First-principles data

crystal & symmetry & case & functional & remark & result \\
\hline
Al1 Sb1 & - & Ge_Al center, defects of charge +1 at 1 × 10²⁰ cm⁻³, no scattering by free electrons or holes & PBEsol (partly with r2SCAN force constants) + T-matrix and Boltzmann transport & the same calculation in r2SCAN missed its lab check on dopants that give free carriers & average phonon-defect relaxation rate 1/τ at 0.5 THz, mass mismatch only 0.012 ns⁻¹; average phonon-defect relaxation rate 1/τ at 1 THz, mass mismatch only 0.33 ns⁻¹; average phonon-defect relaxation rate 1/τ at 1.5 THz, mass mismatch only 6.6 ns⁻¹; average phonon-defect relaxation rate 1/τ at 2 THz, mass mismatch only 9.2 ns⁻¹; average phonon-defect relaxation rate 1/τ at 3 THz, mass mismatch only 2.3 ns⁻¹ \\
the second intermediate in the aqueous cleavage of the Ta-O bond of TaO(OH)2-OTaO(OH)2 (a cluster model of Ta2O5) by HF2⁻ with NH4⁺ & - & 3 further explicit waters, etchant at 1 mol/L, its parts already together, a path on which the metal first binds the new group; at this point: with the bond whole and a new group other than water on the metal & B3LYP-D4/C-PCM & - & Ta–O(leaving group) distance 1.897 angstrom \\
InP:Te (F-43m, N_Te = 6.1×10²⁰ cm⁻³, 3.12% of P sites) & - & periodic doping, neutral charge state, lattice vectors held at pristine r2SCAN+rVV10 values, SOC off & TASK on r2SCAN geometries & not checked against measurements & doped-to-undoped band velocity ratio at the Fermi surface, corrected for supercell band folding 1; spectral weight of the band crossing E_F after unfolding 99 %; Te character of the band at the Fermi surface 1.6 %; wavefunction weight of the undoped band on the replaced atom at k_F 1.4 % \\
Si(100)-(2×1), with one H on each dimer atom & - & gain peak (mostly the symmetric C-H stretch of CH3 bonded to N) in the infrared difference spectrum (after less before, reacting groups only, field normal to the surface, 20 cm-1 line width) of the step Si-H* + HfCp(NMe2)3 → Si-Hf(C5H5)(NMe2)2* + HNMe2, 1.2 nm² cell & r2SCAN+rVV10 & not checked against measurements; this method's intensities are noisy on Si and Ge, and weak ones by twofold or more; the product may have lower forms & IR intensity gain per cell, expressed as a single line of equal peak height 50 km/mol \\
Mg1 O1 & - & B_Mg center, -1 charge state, B displaced from the lattice site on relaxation, without phonon–carrier scattering & r2SCAN + T-matrix and Boltzmann transport & this method missed its lab check on dopants that give free carriers; the defect's scattering is probably a little low & κ_lat(300 K) at a defect concentration of 1×10¹⁷ cm⁻³ 53.7 W m⁻¹ K⁻¹; κ_L at room temperature with 1 × 10¹⁸ defects/cm³ 53.4 W m⁻¹ K⁻¹; lattice thermal conductivity at room temperature for a defect concentration of 1 × 10¹⁹ cm⁻³ 50.4 W m⁻¹ K⁻¹; κ_L at room temperature with 1 × 10²⁰ defects/cm³ 36.2 W m⁻¹ K⁻¹; phononic thermal conductivity at room temperature with 1 × 10²¹ defects per cubic centimetre 15.6 W m⁻¹ K⁻¹ \\
a-SiO2 (4.1 OH/nm²) after the reaction O-H* + Mo(NtBu)2(NMe2)2 → O-Mo(NtBu)2(NMe2)* + HNMe2 & - & H2 adsorbed, cell footprint 1.45 nm² & optB88-vdW//r2SCAN+rVV10 & not checked against measurements; one patch of a glass that a learned potential made; the slab has a lower form & molecular ΔE_ads (negative for binding) -0.10 eV \\
gas-phase reaction SiF3(dmae) → SiF3 + dmae & - & dmae: 2-dimethylaminoethoxo & a collision-limit estimate on CCSD(T)//PBE0-D3(BJ) & not checked against measurements & log10 k_∞ (s⁻¹), upper bound, 200 °C -40.4; log10 k_∞ (s⁻¹), upper bound, 300 °C -29.7; log10 k_∞ (s⁻¹), upper bound, 400 °C -22.2 \\
the gas-phase dissociation Se(NMe2) → Se + NMe2 & - & - & r2SCAN-D4//ωB97X-D3(BJ) & not checked against measurements & 0 K bond dissociation energy 2.46 eV \\
O(2×1)/Mo(110) with threefold-hollow adsorption at θ_O = 0.5 & - & surface Mo atom (bonded to O and 10 Mo, and to O and C of the adsorbate; 1.1 Å below the adsorbate-free surface's top heavy atom) beside intact adsorbed W(CO)6, at a coverage of 0.89/nm² & RPBE ΔSCF on r2SCAN+rVV10 geometries & its lab check passed, but had no case like this; at best metastable, as a reacted form is lower & BE(Mo 3d5/2) relative to the Fermi edge with single-line experimental calibration 228.24 eV; Mo 3d5/2 CLS relative to the substrate component 0.34 eV \\
H2 adsorbate on non-crystalline InGaZnO4 with an areal density of 6.9 OH groups per nm² & - & non-dissociative adsorption, θ = 0.86 nm⁻² & r2SCAN+rVV10 & one small patch, and a learned potential made the glass; the surface is metastable, as it has a lower form & deformation energy of the surface 0.00 eV; adsorbate preparation energy 0.00 eV; interaction energy between the distorted adsorbate and distorted surface -0.14 eV; ΔE_c,nl on adsorption (nonlocal dispersion term) -0.07 eV; ΔZPE of adsorption 0.07 eV; highest harmonic ν̃ of the adsorbate 4296 cm-1 \\
zinc-blende AlAs & F-43m & vacancy of Al next to a vacancy of As, charge -2, atom: As with 3 Al at 2.40 to 2.42 Å, 2.2 Å from the defect & HSE06 ΔSCF on r2SCAN geometries & such values missed their lab check & binding-energy shift of the As 3d photoemission peak from its position in the defect-free material -1.50 eV \\
sinoite (Si2N2O) & - & (H_i + B_Si) complex, lowest-energy configuration for each charge state & HSEsol & not checked against measurements & defect relaxation volume for q = 0 -3.1 Å^3; strain derivative of the formation energy in charge state 0 under tensile biaxial strain in the (001) plane -30 meV/%; strain derivative of the defect formation energy under uniaxial tension along [100], charge state 0 -67 meV/% \\
gaseous Ir(CNMe) & - & name: (methyl isocyanide)iridium & ωB97M-V//ωB97X-D3(BJ) & - & Ir 5d AO contribution to the excess-electron MO (optimized anion) 98 %; r_rms (added-electron orbital, anion at its optimized geometry) 1.1 angstrom \\
vacuum-separated ZrO2 (-101) slab containing 8 cation layers and constructed from the monoclinic structure (space group P21/c) & - & HF adsorbed on both faces, 3 per 35 Å² on each & r2SCAN+rVV10 & not checked against measurements & interlayer spacing between cation layers 1 and 2 (numbered from the surface, averaged over both faces) 2.029 angstrom; interlayer spacing between cation layers 2 and 3 (numbered from the surface, averaged over both faces) 2.011 angstrom; interlayer spacing between cation layers 3 and 4 (numbered from the surface, averaged over both faces) 1.993 angstrom; interlayer spacing between cation layers 4 and 5 (numbered from the surface, averaged over both faces) 2.002 angstrom \\
wurtzite GaN & P63mc & vacancy of Ga, charge -3 & DFT-r2SCAN & - & avg. Bader charge (3 N sites, 2.1 Å from defect center) -1.58 e; Bader charge on a single N atom at 2.2 Å from the defect centre -1.59 e; avg. Bader charge (12 Ga sites, 3.1 Å from defect center) 1.61 e \\
bare WC(0001), ending in W & - & MoCl5 adsorbed on a full inhibitor layer of aniline (bound by aniline → C6H6N* + ½ H2; 3.4 per nm²), less one molecule per cell,, 0.88 nm² surface unit cell, gas-phase pressure of 10 Pa & transition-state theory on optB88-vdW//r2SCAN+rVV10 & not checked against measurements; with estimated vibrations & log10(equilibrium coverage) of the molecularly adsorbed species at 400 °C, as a fraction of sites and with reactions neglected 0.0 \\